{"compound": "bare monoclinic ZrO2(-111)", "system": "surface Zr atom (bonded to 5 O, and to C of the adsorbate; 0.9 Å below the adsorbate-free surface's top heavy atom) beside the adsorbed product of the step ZnEt* → Zn* + Et* (earlier: ZnEt2 dissociates at its bond to Et), coverage 0.75 per nm²", "method": "PBEsol ΔSCF on r2SCAN+rVV10 geometries", "remark": "its lab check passed, but had no case like this; the product may have lower forms; less sure for a transition metal in a compound", "core-level Zr 3d5/2 binding-energy shift (relative to the substrate's own line) [eV]": -0.07}